{"formula": "CaGeN2", "sg": "R-3m, no. 166", "xc": "PBEsol", "remark": "doubtful: the cell is unstable against strain in DFT", "C11 [GPa]": 89.08, "C12 [GPa]": 33.24, "C13 [GPa]": 46.36, "C33 [GPa]": 218.3, "C44 [GPa]": -8.63}